crystal; symmetry; functional; G-modulus [GPa]; tensile modulus [GPa]
As₂Te₂Se; R3̄m; r²SCAN+rVV10; 23; 57